DFT results

Within DD-RSH-CAM, C10H4Br2N4S4 (P21/c) is found to have a calculated minimum direct band gap of 2.826 eV.
Within BEEF-vdW, Pt4NiCu5 intermetallic (C2/m) is found to have a formation energy from the elements of -0.11 eV/atom.
Mg2LaSmCu4 intermetallic (P-6m2) was studied in LDA, where its magnetization M equals 0.74 μ_B/atom.
strontium scandium carbide (Sr4Sc2C) (I41/amd) was studied in PBEsol, where its formation energy from the elements equals 0.52 eV/atom.
M-fergusonite lutetium orthoniobate was studied in HSE12s+SOC, where its calculated VBM–CBM gap equals 5.60 eV.
lithium cadmium iodide (LiCdI3) (C2/m) was studied in HSE06+D3, where its volume per atom equals 38.0 A^3/atom.
Within PBEsol, yttrium scandium gallium oxide (Y4Sc3GaO12) (P-1) is found to have a formation energy from the elements of -3.46 eV/atom.
Within HSE06, Li2HgSiS2Se2 (C2) is found to have a relative energy E_rel (reference: Fmm2 ordering) of 0.319 meV/atom.